Calculated properties

Crystal & Space group & Method & Mixing enthalpy with respect to F-43m BSb and F-43m AlSb [meV per atom] \\
\hline
Al3BSb4 & P-43m & DFT (PBEsol) & 111.3 \\